First-principles data

Calculations on ordered TlCu$_3$Se$_{1.5}$S$_{0.5}$ [Cm] with GGA-PBEsol yield a highest zone-center phonon frequency of the computed cell of 292.2 cm^-1.